Computed values

Formula; Symmetry; Case; Method; Result
Ge2 Mg1 Pd1 Sr1; No. 119; -; DFT-r2SCAN; "electronic DOS in a window of about ±0.2 eV centered on the Fermi energy 0.312 states/eV per atom; intraband plasma frequency ω_p (isotropic average) 4.271 eV; free-carrier plasma energy in the ab plane 4.387 eV; ω_p ∥ c 4.028 eV; direction-averaged ρλ 19.94 10⁻¹⁶ Ω m²; (ρλ)_ab 19.42 10⁻¹⁶ Ω m²"
Z phase (TaCrN); -; +1% isotropic strain within the (100) plane; DFT-HSE06; "electronic DOS in a window of about ±0.2 eV centered on the Fermi energy 0.271 states/eV per atom; total energy per atom referenced to zero strain 4.322 meV per atom; average in-plane stress (tensile positive) 6.146 GPa"
YCuInAl4; P4/mmm; -; DFT-r2SCAN; electronic DOS in a window of about ±0.2 eV centered on the Fermi energy 0.338 states/eV per atom
Ag1 Cu2 Mg1; No. 123; in the unit cell of MgRhCu2; DFT-HSE06; "electronic DOS in a window of about ±0.2 eV centered on the Fermi energy 0.228 states/eV per atom; mean carrier speed at the Fermi energy 12.58 10⁵ m/s"
Al2 Ga3 N4 P1; No. 160; -; HSE12; electronic DOS in a window of about ±0.2 eV centered on the Fermi energy 0.032 states/eV per atom
Cu7 Ti1; No. 225; -; DFT-HSE06; "electronic DOS in a window of about ±0.2 eV centered on the Fermi energy 0.507 states/eV per atom; spin polarization near the Fermi level 25.66 %; maximum site-projected spin moment 1.370 Bohr magnetons"
Au2 Hg2 Mg1 Y1; No. 164; -; r2SCAN+D3(BJ)-ATM+SOC; electronic DOS in a window of about ±0.2 eV centered on the Fermi energy 0.412 states/eV per atom
As1 Hg2 P1 Sr2; No. 187; -; rSCAN; electronic DOS in a window of about ±0.2 eV centered on the Fermi energy 0.426 states/eV per atom
C4 Si1 Ta2 Ti1; No. 156; -; DFT-HSE06; "electronic DOS in a window of about ±0.2 eV centered on the Fermi energy 0.340 states/eV per atom; polycrystalline shear modulus in the Voigt-Reuss-Hill approximation 84.72 GPa; Young's modulus E in the Hill approximation 223.5 GPa; C11 337.6 GPa; C12 129.6 GPa; C13 140.2 GPa"
stannite Cu2MnSnSe4; I-42m; +2% biaxial strain in the (001) plane, other dimensions held; N12; "electronic DOS in a window of about ±0.2 eV centered on the Fermi energy 0.236 states/eV per atom; spin polarization near the Fermi level 21.52 %; maximum site-projected spin moment 3.961 Bohr magnetons; total energy per atom referenced to zero strain 6.243 meV per atom; average in-plane stress (tensile positive) 2.323 GPa"
Cu1 N1 Y3; No. 221; -; HSEsol; "electronic DOS in a window of about ±0.2 eV centered on the Fermi energy 1.161 states/eV per atom; C11 87.42 GPa; C12 92.89 GPa; C44 30.14 GPa"
Cu1 Sr2 Zn1; No. 160; -; DFT-HSE06; "electronic DOS in a window of about ±0.2 eV centered on the Fermi energy 0.581 states/eV per atom; mean carrier speed at the Fermi energy 6.008 10⁵ m/s"
Ga1 Hf1 Pd1 Ru1; No. 119; -; DFT-PBEsol; "electronic DOS in a window of about ±0.2 eV centered on the Fermi energy 0.273 states/eV per atom; mean carrier speed at the Fermi energy 6.821 10⁵ m/s; polycrystalline shear modulus in the Voigt-Reuss-Hill approximation 73.44 GPa; Young's modulus E in the Hill approximation 196.0 GPa; C11 254.6 GPa; C12 169.1 GPa"
Au1 In1 Mg2; No. 225; -; r2SCAN+SOC; electronic DOS in a window of about ±0.2 eV centered on the Fermi energy 0.292 states/eV per atom
Ni1 Y2 Zn1; No. 123; -; DFT-HSE06; "electronic DOS in a window of about ±0.2 eV centered on the Fermi energy 0.420 states/eV per atom; mean carrier speed at the Fermi energy 5.953 10⁵ m/s"
Ni1 Ti2; No. 139; +2.4% biaxial strain parallel to (001), zero out-of-plane strain; rMS-RPBEl; "electronic DOS in a window of about ±0.2 eV centered on the Fermi energy 0.778 states/eV per atom; mean carrier speed at the Fermi energy 3.475 10⁵ m/s; total energy per atom referenced to zero strain 14.04 meV per atom; average in-plane stress (tensile positive) 6.998 GPa"